Computed values

When a near-interface Si2O≡Si• center with added H in SiO2/Si(001) (1.3 Å into the Si from interface 1) is calculated with DFT-HSE06 (remark: one site in one model; a lower structure may be missing; this method missed its lab check), the Eb (positive if bound) vs. H_i at a depth of 7.1 Å in Si, at EF = Ev(Si) is 1.94 eV, the energy required to move the bound H to an interstitial site 7.1 Å into the Si when the Fermi level lies at mid-gap of Si is 2.79 eV and the energy released on capture of an interstitial H atom from 7.1 Å inside the Si (EC − EF = 0 in Si) is 2.69 eV.